Simulation summary

1. NS₃Se₃Y₈ (R3̄m, No. 166), neutral N interstitial, 30-site supercell: HSE06 density of states within about 0.4 eV of the Fermi level 0.343 states/eV per atom